Simulation summary

1. CdGeN2 (space group Pna21), Fe on Ge's site, in equilibrium with the phases into which the crystal would decompose: r2SCAN with HSE06 band edges (remark: further charges may be stable) charge-state +3 formation energy (E_F at the VB maximum) -0.02 eV, charge-state +2 formation energy (E_F at the VB maximum) -0.22 eV